Simulation summary

At the r2SCAN+rVV10 level, Ta substituting for Hf in HfMn in Fd-3m (1 in 12) (remark: doubtful: it includes the strain energy of another functional's geometry) shows a substitution energy of -0.84 eV.
According to LDA, a Ni5Ir(010) slab in Amm2, #38 (slab thickness = 3.8 Å) has a work function of 4.46 eV.
According to PBEsol+DMFT, a NiAgRb2F6(110) slab in Fm-3m, #225 (slab thickness = 5.9 Å) has a largest lasting moment of a d shell in the paramagnet of 1.804 μB and a largest instantaneous moment of a d shell of 1.861 μB.
At the r2SCAN+rVV10 level, Pt substituting for Rh in V6RhCu in Pm-3 (1 in 4) shows a substitution energy of -0.52 eV.